{"compound": "TaUB4", "space_group": "P6/mmm", "method": "DFT-r2SCAN", "U 6d projected DOS at the Fermi level (states/eV per U atom)": 0.24, "U 5f projected DOS at the Fermi level (states/eV per U atom)": 1.28, "Ta 5d projected DOS at the Fermi level (states/eV per Ta atom)": 0.34, "B 2p projected DOS at the Fermi level (states/eV per B atom)": 0.050}